NaAuICl (No. 160) by WC → mean electron effective mass 0.46 electron masses
FeCo2InGa3 (No. 12) by PBEsol+DMFT → largest lasting moment of a d shell in the paramagnet 0.564 μB, largest instantaneous moment of a d shell 1.848 μB, mass enhancement of the quasiparticles 1.666
CaS2 (No. 15) by HSE06 → formation energy -1.45 eV per atom
In2AlGaSe4 (I-42m) by PBEsol → volume 24.8 Å³ per atom